Computed values

reaction Ti(NH2)4(g) → Ti(NH2)3(g) + NH2(g) by ωB97M-V//ωB97X-D3(BJ) (remark: not checked against measurements) -> 0 K bond dissociation energy 3.52 eV
the gas-phase dissociation AsBr → As + Br by ωB97M-V//ωB97X-D3(BJ) (remark: not checked against measurements) -> 0 K bond dissociation energy 2.57 eV
gas-phase dissociation Ru(acac)3 → Ru(acac)2 + acac, acac: acetylacetonato by r2SCAN-D4//ωB97X-D3(BJ) (remark: not checked against measurements) -> 0 K bond dissociation energy 3.38 eV
the gas-phase dissociation SiClBr3 → SiBr3 + Cl by PBE0-D3(BJ)//ωB97X-D3(BJ) (remark: not checked against measurements) -> 0 K bond dissociation energy 4.38 eV
the gas-phase dissociation SiHFBr → SiHBr + F by CCSD(T)//ωB97X-D3(BJ) (remark: not checked against measurements) -> 0 K bond dissociation energy 5.06 eV
the gas-phase dissociation TaClBr3 → TaBr3 + Cl by ωB97M-V//ωB97X-D3(BJ) (remark: not checked against measurements; a ground state's spin is unsure) -> 0 K bond dissociation energy 4.46 eV
the gas-phase dissociation AlMe2(NHtBu) → AlMe(NHtBu) + CH3 by ωB97M-V//ωB97X-D3(BJ) (remark: not checked against measurements) -> 0 K bond dissociation energy 3.68 eV
the gas-phase dissociation CHF2CF2 → CHF2CF + F, parent molecule: 1,1,2,2-tetrafluoroethyl radical by ωB97M-V//ωB97X-D3(BJ) (remark: not checked against measurements) -> 0 K bond dissociation energy 4.71 eV
the gas-phase dissociation HfCl(NMe2)2 → HfCl(NMe2) + NMe2 by B2GP-PLYP-D3(BJ)//ωB97X-D3(BJ) (remark: not checked against measurements; the spin-orbit correction may lower a closed shell slightly too much) -> 0 K bond dissociation energy 3.94 eV
the gas-phase dissociation BMe(OEt) → B(OEt) + CH3 by r2SCAN-D4//ωB97X-D3(BJ) (remark: not checked against measurements) -> 0 K bond dissociation energy 2.55 eV
the gas-phase dissociation TeHPh → TePh + H by PBE0-D3(BJ)//ωB97X-D3(BJ) (remark: not checked against measurements) -> 0 K bond dissociation energy 2.54 eV
reaction RuCl2Br(g) → RuCl2(g) + Br(g) by r2SCAN-D4//ωB97X-D3(BJ) (remark: not checked against measurements) -> 0 K bond dissociation energy 2.34 eV
gas-phase dissociation SiF3(dmp) → SiF2(dmp) + F, dmp: 3-dimethylaminopropyl by r2SCAN-D4//ωB97X-D3(BJ) (remark: not checked against measurements) -> 0 K bond dissociation energy 6.68 eV
the gas-phase dissociation La(tBu)Cl2 → La(tBu)Cl + Cl by r2SCAN-D4//ωB97X-D3(BJ) (remark: not checked against measurements) -> 0 K bond dissociation energy 5.34 eV
the gas-phase dissociation In(OAc)3 → In(OAc)2 + OAc by B2GP-PLYP-D3(BJ)//ωB97X-D3(BJ) (remark: not checked against measurements) -> 0 K bond dissociation energy 4.13 eV
reaction TiF2(OH)(g) → TiF(OH)(g) + F(g) by ωB97M-V//ωB97X-D3(BJ) (remark: not checked against measurements) -> 0 K bond dissociation energy 6.32 eV